1. BaK$_2$O$_9$Ta$_3$ (P$\bar{3}$m1, No. 164), neutral K monovacancy (VK), calculated in a cell of 30 atoms: r²SCAN DOS within ~0.4 eV of E$_F$ 0.125 states/eV per atom